| compound | symmetry | case | method | remark | result |
|---|---|---|---|---|---|
| Ru5Rh4Pt | Pm | - | v2-sregTM | - | N(E) within ~0.4 eV of EF 1.186 states/eV per atom |
| Ga8 N7 P1 | Cm, #8 | neutral gallium-site vacancy (VGa) (site 5 of 6), 32-atom cell | HSE06 | doubtful: the moment doesn't fit the electron count, so bands are partly filled on this k-mesh | computed maximum bandgap in the neighbourhood of the Fermi energy 0.954 eV; computed E_gap (HOMO-LUMO) 0.000 eV; net μ_spin per cell 1.222 Bohr magnetons; maximum atom-resolved spin moment 0.538 Bohr magnetons |
| Al1 Fe1 Mn1 | P4/nmm, #129 | (100) facet, 4.2 Å film | r²SCAN | - | N(E) within ~0.2 eV of EF 0.485 states/eV per atom; spin polarization near EF -4.45 %; maximum atom-resolved spin moment 4.055 Bohr magnetons |
| BaRu2Ge2 | Fddd | (010) surface, 13.1 Å film | GAM | - | WF 3.66 eV |